## C migration (inward) at ScSi(010) (Sc termination), axes c < a < b, 1.7 C atoms/nm², from its most stable site up to 2.15 Å deep to that 2.15 to 4.3 Å deep
r2SCAN+rVV10 + harmonic transition-state theory on rescaled rev-vdW-DF2 geometries and vibrations results
remark: not checked against measurements; a host atom moved far off its site
log10 of the rate constant in s⁻¹ (200 °C): -5.3
log10 of the rate constant in s⁻¹ (300 °C): -2.2
log10 of the rate constant in s⁻¹ (400 °C): 0.0

## aqueous [Mg(SO4)(OH)(H2O)4]⁻, octahedral, singlet, ligand bound by 1 sulfuryl O; ligand, in any protonation state: sulfate
ωB97M-V/SMD//B3LYP-D4 with no outer waters results
intrinsic atomic orbital charge on Mg: 1.65 e
intrinsic atomic orbital charge on the SO4 ligand: -1.75 e
mean intrinsic atomic orbital charge per water ligand: -0.01 e
intrinsic atomic orbital charge on the hydroxide ligand: -0.84 e
intrinsic atomic orbital charge on the most positive H: 0.429 e

## amorphous mixed oxide of indium, gallium and zinc in the atomic proportions 4:1:1, In atom (bonded to 5 O; 2.58 Å from the defect) at interstitial H (charge -1; as a hydroxyl; nearest metals Ga at 2.5 Å, Ga at 2.5 Å, In at 2.6 Å, In at 2.7 Å and In at 2.8 Å)
r2SCAN results
remark: such values missed their lab check, which had only other elements; a learned potential made the glass; the structure isn't a minimum in HSE06; metals trap two of the electrons, and in HSE06 such forms are almost never as stable as charge +1
quadrupole coupling C_Q of ¹¹⁵In: 220 MHz
field-gradient asymmetry η: 0.70

## 4H-silicon carbide, phosphorus-on-carbon substitution adjacent to a titanium-on-silicon substitution, on the quasi-cubic site of C and the quasi-cubic site of Si, net spin 0 μB at charge +1 and 1 μB at charge 0
HSE06 + one-dimensional multiphonon theory results
remark: from an extrapolated curve; depends on where the coupling is taken; such values missed their lab check badly, and real capture can be far faster
direct multiphonon capture cross-section at 300 K (electron capture at charge +1): 1.1e-14 cm²
direct multiphonon capture cross-section at 150 K (electron capture at charge +1): 1.9e-14 cm²
direct multiphonon capture cross-section at 450 K (electron capture at charge +1): 1e-14 cm²
direct multiphonon capture coefficient at 300 K (electron capture at charge +1): 2.2e-07 cm³/s
activation energy of the capture cross-section near 300 K (electron capture at charge +1): -0.01 eV

## an extra Ru atom in amorphous SnO2, Fermi level at mid-gap
PBEsol on r2SCAN geometries results
remark: not checked against measurements; a learned potential made the glass; the cell was lower at charge +1, +2, +3 and +4, which isn't counted; charge or spin leaves the guest in some cells
most stable charge state: 0.00 e

## gaseous BBr2NHC(CH3)3
ωB97X-D3(BJ) results
dipole moment: 3.54 D

## H<sub>3</sub>O⁺-assisted cleavage of the Si–N bond by HF in water for the SiF<sub>3</sub>-N(CH<sub>3</sub>)SiH<sub>3</sub> cluster model of SiCN, 3 extra explicit H2O, [preassociated etchant] = 1 M, associative mechanism
LC-ωPBE-D3(BJ)/SMD//B3LYP-D4 results
remark: this method missed its lab check; in ωB97M-V/SMD it lies below a neighboring minimum, so is no barrier from that side
Gibbs energy of the second transition state relative to the separated reactants (H transfer, 25 °C): 28.0 kJ/mol

## the gas-phase silylation TaH3Cp2 + SiH4 → TaH3(SiH3)Cp + CpH
transition-state theory with Eckart tunneling on r2SCAN-D4//ωB97X-D3(BJ) results
remark: not checked against measurements
log10 of the rate constant in cm³ molecule⁻¹ s⁻¹ (100 °C, high-pressure limit): -42.8
log10 of the rate constant in cm³ molecule⁻¹ s⁻¹ (200 °C, high-pressure limit): -35.0
log10 of the rate constant in cm³ molecule⁻¹ s⁻¹ (300 °C, high-pressure limit): -30.6
log10 of the rate constant in cm³ molecule⁻¹ s⁻¹ (400 °C, high-pressure limit): -27.9